PBE predicts that the ZrHfCN(11-20) surface in R3m (film 4.9 angstroms in thickness) has an electron work function of 3.4 eV.